Calculated properties

ZrNbSi₄ in No. 38 by PBEsol → E_f -0.62 eV per atom
ordered MgPbS₀.₅Se₀.₅Te in No. 99 by MACE-MPA-0 (machine-learned potential) (remark: doubtful: it includes the strain energy of another functional's geometry) → E_f -0.64 eV per atom
GeBi₂S₂Te₂ in No. 160 by LDA (remark: doubtful: it includes the strain energy of another functional's geometry) → E_f -0.19 eV per atom
InAl₅P₆ in No. 8 by r2SCAN → E_f -0.67 eV per atom